optB88-vdW//rev-vdW-DF2 predicts that CH2CH2I/Rh(111) with 1.9 acac nm⁻² preadsorbed (1.57 nm² cell, acac: acetylacetonate) (remark: the same calculation in rev-vdW-DF2 missed its lab check on clean surfaces; an adsorbed state may be short-lived) has a formation energy relative to CH4(g), HI(g) and H2(g) of 0.77 eV.
RPBE//rev-vdW-DF2 predicts that bond scission in adsorbed SiHN(CH3)2 yielding SiN(CH3)2* + H* on the Ni/Si termination of NiSi(010) (Miller indices for b < a < c) has an activation barrier relative to the adsorbed reactant of 0.35 eV.